First-principles data

[r2SCAN] CaAl2HfO6 (P4/mmm): mean electron effective mass = 0.60 electron masses